[PBE0@PBE] zinc-blende Si0.5Ge0.5(110) slab [F-43m, No. 216], 21.8 Å film with H-terminated surfaces: calculated band-gap energy = 2.03 eV [measured: Si0.5Ge0.5 (alloy, amorphous): optical gap 1.45 eV (film, hydrogenated a-Si,Ge:H, about 50 at.% Ge, glow discharge, Tauc plot)]